DFT results

* diamond-cubic Ge, substitutional S atom next to the O interstitial, at the measured lattice, charge +1, spin 1/2, about C1 symmetry, nucleus: Ge with 4 Ge at 2.44 to 2.45 Å, 6.08 Å from the atom with the most spin: PBEsol on HSE06 geometries (remark: the isotropic part lacks core polarization) isotropic ⁷³Ge hyperfine constant -18.7 MHz, ⁷³Ge dipolar hyperfine constant T (A∥ = a$_{iso}$ + 2T) -0.78 MHz